r2SCAN+rVV10 on rescaled rev-vdW-DF2 geometries predicts that Sn in place of one Si atom 2.8 Å below the Si/Ti-terminated C54-TiSi2(131) surface (axes a < b < c) (remark: the same calculation in rev-vdW-DF2 missed its lab check on pure metals) has an energy change on replacing one silicon atom with tin (source: solid α-tin, sink: solid silicon) of 1.43 eV and a seg. energy (ref. like site at depth 4.6 Å, negative favors this site) of 0.08 eV.